Computed values

Q: What does r2SCAN50+SOC give for Hf$_{2}$S$_{10}$Sn$_{2}$Zr [Cm]?
A: The calculated maximum gap around the Fermi energy is 3.627 eV and the calculated gap between the highest occupied and lowest unoccupied levels is 3.627 eV.

Q: What does PBEsol give for In2PSb [Amm2]?
A: The length of lattice vector a is 17.41 Å, the lattice constant b is 5.761 Å, the lattice constant c is 5.853 Å, the calculated density is 6.491 g/cm3, the average nearest-neighbour interatomic distance is 2.721 Å and the shortest interatomic distance is 2.568 Å.

Task: estimate the SG4 result for a (10-10) film of TiNbNi2Zn2 (about 15 Å thick).
Answer: WF 4.73 eV

Task: estimate the r2SCAN result for a neutral vacancy on the W sublattice (V$_{W}$) in MgO$_{6}$WZn$_{2}$ [R3] (40-atom supercell, referenced to the pure elements).
Answer: formation energy 17.08 eV

Q: What does PET-MAD-S 1.6 (machine-learned potential) give for BaCaSn [Pnma]?
A: The enthalpy of formation is -0.84 eV/atom.

Q: What does HSE06 give for HfNi2As2 [P-3m1]?
A: The average DOS within approximately ±0.4 eV of the Fermi level is 0.386 states/eV per atom.

Q: What does GAM give for Cs2MgSnS4 [I-42m]?
A: The atomic volume is 31.9 Å3/atom.

Q: What does r2SCAN+SOC give for IrScY [P31m]?
A: The average DOS within approximately ±0.4 eV of the Fermi level is 0.916 states/eV per atom.

Task: estimate the PBEsol+DMFT result for N$_{5}$Ta$_{3}$V$_{2}$ [P$\bar{6}$m2].
Answer: largest screened d-shell local moment in the paramagnetic phase 0.027 Bohr magnetons and maximum instantaneous local moment of a d shell 1.682 Bohr magnetons

Q: What does HSE06 give for AlLa$_{3}$Zn$_{2}$ (110) [P4/mmm] (film 7.8 angstroms in thickness) (remark: doubtful)?
A: The average DOS within approximately ±0.2 eV of the Fermi level is 0.622 states/eV per atom.

Task: estimate the PBEsol result for Ca$_{2}$Cl$_{5}$Rb [Immm] (remark: without LO-TO splitting).
Answer: highest phonon wavenumber at q = 0 (without LO–TO splitting) 253 cm-1

Task: estimate the r2SCAN+D3(BJ) result for AtH$_{4}$N (110) [P$\bar{4}$3m] (film 9.2 angstroms in thickness).
Answer: IP 5.04 eV